First-principles data

Q: What does HISS give for InMoO4(010) (space group Cmmm, orthorhombic) (thickness t = 6.8 Å)?
A: The magnetic moment is 0.2 μB per atom.

Task: estimate the DFT-LDA result for Al8Cr (space group I4/mmm, tetragonal).
Answer: magnetic moment 0.2 μB per atom

Task: estimate the DFT (PBEsol) result for quaternary Heusler CoCrFeGe(110) (space group F-43m, cubic) (thickness t = 4.0 Å) (remark: doubtful).
Answer: magnetic moment 0.3 μB per atom

Q: What does r2SCAN meta-GGA give for CoMn2Zn(110) (space group P4mm, tetragonal) (thickness t = 4.0 Å)?
A: The magnetic moment is 2.2 μB per atom.

Task: estimate the DFT (PBEsol) result for the (10-10) surface of Ru5Co (space group R32) (5.3 Å film) (remark: doubtful).
Answer: magnetic moment 0.1 μB per atom

Task: estimate the HISS result for K2AuCoO4 (space group Amm2).
Answer: magnetic moment 0.2 μB per atom

Q: What does DFT (PBEsol) give for the (11-20) surface of CoNiCu2 (space group P3m1) (7.4 Å film)?
A: The magnetic moment is 0.6 μB per atom.

Task: estimate the HSE06 hybrid DFT result for Cu2FeRh(100) (space group I-4m2, tetragonal) (thickness t = 3.7 Å).
Answer: magnetic moment 1.1 μB per atom

Task: estimate the HISS result for the (10-10) facet of rubidium nickel tribromide (RbNiBr3) (space group P63/mmc, hexagonal) (thickness t = 12.5 Å) (remark: not the ground state).
Answer: magnetic moment 0.4 μB per atom

Q: What does HISS give for Mg2NiO3(11-20) (space group P-3m1, trigonal) (thickness t = 4.5 Å) (remark: doubtful: the run may have ended in a false, metastable or unconverged electronic or spin state)?
A: The magnetic moment is 0.2 μB per atom.

Task: estimate the r2SCAN meta-GGA result for Ce2CuGa3Pd4 (space group P-4m2, tetragonal) (remark: doubtful: the cells may be in different spin or electronic states, so their differences needn't come from the stated change).
Answer: magnetic moment 0.2 μB per atom

Q: What does HSE06 hybrid DFT give for FeIr2Ni8(100) (space group C2/m, monoclinic) (thickness t = 12.3 Å) (remark: doubtful: the run may have ended in a false, metastable or unconverged electronic or spin state)?
A: The magnetic moment is 1.1 μB per atom.

Q: What does HSE06 hybrid DFT give for Ag3Al2Co3 (space group Pm, monoclinic)?
A: The magnetic moment is 0.6 μB per atom.

Task: estimate the r2SCAN meta-GGA result for GeNiV(010) (space group Pnma, orthorhombic) (thickness t = 7.2 Å) (remark: doubtful).
Answer: magnetic moment 0.1 μB per atom

Task: estimate the HSE06 hybrid DFT result for the (100) surface of EuPtGe3 (space group I4mm) (4.4 Å film).
Answer: magnetic moment 1.5 μB per atom

Q: What does HSE12 give for the (100) surface of Mn4Co3Ni (space group I4/mmm) (8.0 Å film)?
A: The magnetic moment is 2.7 μB per atom.

Task: estimate the DFT (PBEsol) result for Ni3Pt (space group I4/mmm, tetragonal).
Answer: magnetic moment 0.6 μB per atom
In the lab, Ni0.75Pt0.25 (alloy) shows a saturation moment per atom of 0.44 μB.

Task: estimate the HISS result for the (010) surface of EuIrSn2 (space group Cmcm) (11.0 Å film).
Answer: magnetic moment 1.8 μB per atom

Task: estimate the DFT-LDA result for Fe4MnNi2Pt(010) (space group Cm, monoclinic) (thickness t = 5.4 Å).
Answer: magnetic moment 2.0 μB per atom

Task: estimate the r2SCAN meta-GGA result for C3FeLa3 (space group Cmcm, orthorhombic).
Answer: magnetic moment 0.2 μB per atom

Q: What does r2SCAN meta-GGA give for Tb2O2Te (space group I4/mmm)?
A: The magnetic moment is 2.4 μB per atom.

Q: What does SOGGA give for the (0001) surface of FeRh4Si2 (space group R-3m) (13.3 Å film)?
A: The magnetic moment is 0.6 μB per atom.

Q: What does PBEsol+SOC give for MnCuIn2 (space group P4/mmm)?
A: The magnetic moment is 0.7 μB per atom.

Q: What does r2SCAN meta-GGA give for Br4Cl2IrK2(001) (space group C2/m, monoclinic) (thickness t = 11.7 Å)?
A: The magnetic moment is 0.1 μB per atom.